Simulation summary

M'-type GdTaO4, Gd 3d5/2 core level | hybrid DFT (HSE06) | E_B measured from E_VBM 1179.47 eV
LaNiIrO6 in P312, trigonal, Ni 2p core level, reference: NiAl, in space group 221 | DFT (r2SCAN) | E_B measured from E_VBM 853.51 eV | core-level shift (CLS) 0.71 eV | final-state contribution to the CLS -0.01 eV
CuO in P42/mmc, tetragonal, Cu 2p core level, reference: copper, in space group 225 | DFT (r2SCAN) (remark: Divalent Cu's line probably comes out about 2 eV too low, so even the shift's sign may be wrong) | E_B measured from E_VBM 931.52 eV | core-level shift (CLS) -1.18 eV | final-state contribution to the CLS -1.50 eV
FePO4 in Cmcm, Fe 2p core level, reference: LaFePO, in space group 129 | DFT (r2SCAN) | E_B measured from E_VBM 708.68 eV | core-level shift (CLS) 1.88 eV | final-state contribution to the CLS 0.48 eV